Simulation summary

HF/a-HfO2 (coverage 0.8 nm⁻², clean starting surface), A = 1.20 nm² per surface cell
functional: r²SCAN+rVV10
remark: from a provisional projection; one patch of a glass that a learned potential made
ICOHP_avg,before of retained O–Hf back bonds for surface O that ends up bonded to 1 added H: -6.79 eV
average O-Hf back-bond ICOHP after surface modification (unbroken bonds, surface O with 1 added H): -4.22 eV